Simulation summary

## clean W(110), surface W atom (bonded to 10 W, and to S of the adsorbate; 0.1 Å above the adsorbate-free surface's top heavy atom; one of 2 alike) beside intact adsorbed EtSH, surface concentration Γ = 0.88 nm⁻²
r²SCAN on r²SCAN+rVV10 geometries results
remark: at best metastable, as a reacted form is lower
initial-state Bader charge of W (no core hole): 0.14 e
Bader charge on W in the core-hole state, including the charge of the hole: -0.45 e

## titanium disilicide (TiSi2) [Fddd, no. 70], vacancy-mediated W diffusion, on the Ti sublattice, in a pair with one Ti vacancy, cell setting with a < b < c
DFT-r2SCAN results
net atomic charge of W from Bader analysis, lowest-energy state: 0.12 e
μ(W) in the lowest-energy state: 0.0 μB
relaxation volume in the lowest-energy state: -6.1 Å³
closest W-Si contact in the lowest-energy structure: 2.53 Å
closest W-Ti contact in the lowest-energy structure: 3.17 Å

## niobium metal (Nb) [Im-3m, no. 229], vacancy-mediated W diffusion, substituting for Nb, as a complex with a vacant Nb site
DFT-r2SCAN results
QB(W, TS) from Bader charge analysis: -0.81 e
local magnetic moment on W in the transition state: 0.0 μB
saddle-point relaxation volume: -10.1 Å³
shortest W-Nb interatomic distance at the saddle point: 2.77 Å

## 2H-tungsten(IV) selenide, O-for-Se substitution (O_Se), 2H polytype, at the measured lattice, charge 0, atom: W with 1 O at 2.08 Å and 5 Se at 2.52 to 2.54 Å, 2.1 Å from the defect
DFT-r2SCAN results
ground-state partial charge on tungsten from Bader analysis: 1.28 e
Δq_Bader(W) relative to the pristine bulk: 0.18 e